C2H3CdCl2N3S (space group P21/c) by r2SCAN+rVV10 -> H 1s orbital occupancy per atom 0.5, occupied H 1s band centre relative to the VBM -7.44 eV, S 3p orbital occupancy per atom 3.7, occupied S 3p band centre relative to the VBM -3.60 eV, Cl 3p orbital occupancy per atom 5.7, occupied Cl 3p band centre relative to the VBM -1.64 eV
rhombohedral LaIrPd2Al4 (space group R-3m, No. 166) by r2SCAN -> magnitude of the Pd quadrupole coupling constant 45.9 MHz, Pd NQR frequency ν_NQR (highest line) 13.8 MHz
SrMnF6 (space group R-3) by r2SCAN+U -> electron effective mass in the ab plane 7.2 m_e, c-axis electron effective mass 8.3 m_e
tetragonal Y4PdZn3 (space group P4/mmm, No. 123) by r2SCAN -> avg. Bader vol. (Y) 17.1 Å3, avg. Bader vol. (Pd) 28.7 Å3, avg. Bader vol. (Zn) 27.1 Å3
orthorhombic Pr2SiO4Te (space group Pbcm, No. 57) by r2SCAN -> average Bader charge of Pr 2.15 e, average Bader charge of Si 3.29 e, average Bader charge of O -1.60 e, average Bader charge of Te -1.18 e
Ca3Zn4 (space group Cmcm) by r2SCAN -> volume-specific absorption cross-section σ_abs/V of a small sphere in H₂O (400–700 nm) 28 μm²/μm³, volume-specific absorption cross-section σ_abs/V of a small sphere in H₂O (700–1350 nm) 4.4 μm²/μm³
orthorhombic FrTbZnSe3 (space group Cmcm, No. 63) by r2SCAN+rVV10 shifted to the HSE06 gap -> static refractive index n(0) 2.31, ε_∞ 5.34, refractive index n (λ = 589 nm) 2.44, double refraction at long wavelengths 0.109, birefringence at 589 nm 0.140, Abbe number V_d 13
LaY2Pt2 (space group P4/mbm) by r2SCAN -> Pt 5d orbital occupancy per atom 9.0, occupied Pt 5d band center relative to the Fermi level -3.52 eV
tetragonal Zr6TiPd (space group I4/mmm, No. 139) by r2SCAN -> rigidity modulus 38.5 GPa, Young's modulus E 102 GPa, Poisson ratio 0.33, calculated density 6.82 g/cm3, bulk modulus B 99.4 GPa, universal anisotropic index 0.70
pyrochlore Y2Mn2O7 by r2SCAN+U -> bulk modulus divided by modulus of rigidity 1.70, speed of longitudinal sound waves 8.20 km/s, shear sound velocity 4.71 km/s, v_m 5.24 km/s, T_D 699 K, minimum lattice thermal conductivity κ_min 2.0 W/m-K
trigonal Rb3Li2RhF9 (space group P-3m1, No. 164) by r2SCAN -> electron density-of-states effective mass 7.3 m_e, conduction-band effective DOS at 300 K 4.9e+20 cm^-3, gap to the next-higher conduction band in the same spin channel 2.47 eV, E_CBM(opposite spin) − E_CBM 2.30 eV, valence-band hole effective mass 29 m_e, valence-band density-of-states effective mass 16 m_e
Ba2Pd4BiSb3 (space group P-4m2) by r2SCAN+rVV10 -> volume-specific absorption cross-section σ_abs/V of a small sphere in H₂O (400–700 nm) 27 μm²/μm³, volume-specific absorption cross-section σ_abs/V of a small sphere in H₂O (700–1350 nm) 7.2 μm²/μm³